KSb$_2$ (Fd$\bar{3}$m) was studied in r²SCAN, where its density equals 4.840 g/cm³, its mean distance to the nearest neighbour equals 3.435 Å, its lattice constant a equals 9.188 Å and its mean distance from the Sb site to its 6 nearest neighbours equals 3.249 Å.
LiZnN (P42/mmc) was studied in PBE, where its density equals 4.708 g/cm³ and its mean distance to the nearest neighbour equals 2.146 Å. Experiment gives LiZnN (antifluorite type, F-43m) a density of 4.61 g/cm³.